Computed values

cubic Al (aluminum) (Pm-3n) by PET-MAD-S 1.6 (machine-learned potential) -> bulk elastic modulus 79 GPa; vs lab value: Al (Fm-3m): bulk modulus 75 GPa (adiabatic)
cubic Co2Pu (Fd-3m) by PBEsol+SOC (remark: doubtful) -> magnetic moment per atom 0.00 μB per atom
monoclinic AuLaO2 (P2/c) by DFT (PBEsol) -> V/N 17.8 Å^3/atom
triclinic C8H6O4 (P-1), external pressure of 1 GPa by r2SCAN+D3(BJ) (remark: doubtful: two programs disagree under rVV10) -> relative volume change -5.728 %